Computed values

freestanding HfO₂ membrane with (011) faces and 16 cation layers, derived from the polar oIII polymorph (Pca2_1), polar axis c, bare, faces named by its polarization as cut | r2SCAN+rVV10 (remark: not checked against measurements; the film left that phase as it relaxed, and what it became depends on the search; the phase may yet survive in DFT; a lower form may have been missed) | effective coordination number (ECN) in cation layer 1, counting from the positively polarised face 5.7 | effective coordination number (ECN) in cation layer 2, counting from the positively polarised face 6.5 | effective coordination number (ECN) in cation layer 3, counting from the positively polarised face 6.3 | effective coordination number (ECN) in cation layer 4, counting from the positively polarised face 6.4 | effective coordination number (ECN) in cation layer 5, counting from the positively polarised face 6.3 | effective coordination number (ECN) in cation layer 6, counting from the positively polarised face 6.4
t-Hf₀.₅Zr₀.₅O₂ (100) slab in vacuum (P42/nmc, 8 cation layers), indexed on a 3.6 × 3.6 × 5.2 Å cell, Hf and Zr in alternate planes, with 2 H2O taken up on each face per 37 Å² cell | r2SCAN+rVV10 (remark: not checked against measurements) | cation layer 1 effective coordination number (layers numbered from the surface, mean of top and bottom) 6.3 | cation layer 2 effective coordination number (layers numbered from the surface, mean of top and bottom) 7.1 | cation layer 3 effective coordination number (layers numbered from the surface, mean of top and bottom) 6.6 | cation layer 4 effective coordination number (layers numbered from the surface, mean of top and bottom) 6.7